{"compound": "C1 Hf1 N3 Zr3", "space_group": "Pm3̄m", "method": "GGA-PBEsol", "lowest q = 0 optical phonon frequency ν_opt (minus sign if imaginary) [1/cm]": 168.2, "total EPC strength λ": 0.549, "electronic mean free path at T = 300 K [nm]": 7.207}
{"compound": "Ag1 Au1 Ca1 Ge2", "space_group": "I4̄m2", "method": "HSE", "lowest q = 0 optical phonon frequency ν_opt (minus sign if imaginary) [1/cm]": 49.58}
{"compound": "Cd1 Hg2 S4 Zn1", "space_group": "Cm", "system": "uniaxially strained by -1% along [100]", "method": "Stillinger-Weber (force field)", "lowest q = 0 optical phonon frequency ν_opt (minus sign if imaginary) [1/cm]": 62.57}
{"compound": "B1 S3 Y1", "space_group": "C2/m", "system": "(001) in-plane biaxial strain of +2.25%", "method": "HSE", "lowest q = 0 optical phonon frequency ν_opt (minus sign if imaginary) [1/cm]": 102.2}
{"compound": "In1 Ir2 Pb1", "space_group": "P4/mmm", "system": "keeping the Ir₂InGa lattice", "method": "MACE-MPA-0 (machine-learned potential)", "lowest q = 0 optical phonon frequency ν_opt (minus sign if imaginary) [1/cm]": 103.9}
{"compound": "Al3 B2 Ga3 P8", "space_group": "R3m", "method": "r²SCAN", "lowest q = 0 optical phonon frequency ν_opt (minus sign if imaginary) [1/cm]": 49.43, "isotropic average of the lattice thermal conductivity tensor at 300 K [W/m-K]": 20.19, "κL perpendicular to c at 300 K [W/m-K]": 23.96, "lattice thermal conductivity κL along c at 300 K [W/m-K]": 12.65, "average lattice thermal conductivity of the isotopically pure crystal at 300 K [W/m-K]": 20.77}
{"compound": "Cs2 F5 Mo1 O1", "space_group": "I4mm", "system": "(001) in-plane biaxial strain of -1.2%", "method": "r²SCAN", "lowest q = 0 optical phonon frequency ν_opt (minus sign if imaginary) [1/cm]": 60.06}
{"compound": "Ge1 O4 Ti1", "space_group": "P2/c", "method": "GGA-PBEsol", "lowest q = 0 optical phonon frequency ν_opt (minus sign if imaginary) [1/cm]": 161.7, "isotropic average of the lattice thermal conductivity tensor at 300 K [W/m-K]": 9.705, "average lattice thermal conductivity of the isotopically pure crystal at 300 K [W/m-K]": 9.796}
{"compound": "Ga2 La1 Sc1", "space_group": "P4/mmm", "system": "uniaxially strained by +1% along [001]", "method": "GGA-PBEsol", "lowest q = 0 optical phonon frequency ν_opt (minus sign if imaginary) [1/cm]": 88.48}
{"compound": "W3Ir", "space_group": "Pm-3n", "method": "r²SCAN", "remark": "doubtful", "lowest q = 0 optical phonon frequency ν_opt (minus sign if imaginary) [1/cm]": 86.61}
{"compound": "O4 Zn2 Zr1", "space_group": "Pbam", "method": "SevenNet-l3i5 (machine-learned potential)", "lowest q = 0 optical phonon frequency ν_opt (minus sign if imaginary) [1/cm]": 56.36}
{"compound": "Mg4LaY", "space_group": "F-43m", "system": "-4.5% biaxial strain in the (110) plane", "method": "GGA-PBEsol", "lowest q = 0 optical phonon frequency ν_opt (minus sign if imaginary) [1/cm]": 68.79}
{"compound": "Ga5 Ir1 Y1", "space_group": "P4/mmm", "method": "MACE-MPA-0 (machine-learned potential)", "lowest q = 0 optical phonon frequency ν_opt (minus sign if imaginary) [1/cm]": 71.37}
{"compound": "Ga3 Hf2 Zr1", "space_group": "Cmmm", "method": "MACE-MPA-0 (machine-learned potential)", "lowest q = 0 optical phonon frequency ν_opt (minus sign if imaginary) [1/cm]": 83.78}
{"compound": "Cu2 Ga1 Rh1", "space_group": "P4/mmm", "system": "uniaxially strained by +1% along [110]", "method": "GGA-PBEsol", "lowest q = 0 optical phonon frequency ν_opt (minus sign if imaginary) [1/cm]": 145.4}
{"compound": "La1 Rh1 Si3", "space_group": "I4mm", "method": "r²SCAN", "lowest q = 0 optical phonon frequency ν_opt (minus sign if imaginary) [1/cm]": 128.8}